{"compound": "Nb2CN", "space_group": "P63/mmc", "method": "r2SCAN", "near-Fermi-level density of states (DOS, window half-width ≈ 0.4 eV) [states/eV per atom]": 0.375}
{"compound": "GaCo4Mn3", "space_group": "I4/mmm", "system": "(100) facet, 9.9 Å film", "method": "r2SCAN", "surface energy σ [J m-2]": 2.22}
{"compound": "ordered AlAs0.125Sb0.875", "space_group": "P3m1", "system": "phosphorus-for-antimony substitution (site 2 of 7), 1 in 21", "method": "r2SCAN", "unit-cell edge length a [Å]": 4.290, "unit cell dimension c [Å]": 28.29, "average distance from the dopant site to its 4 nearest neighbors [Å]": 2.430, "ΔV/V (per-atom volumes) [%]": -1.509}
{"compound": "ScK3H4F2", "space_group": "P-1", "method": "r2SCAN", "volume per atom [Å^3/atom]": 17.8}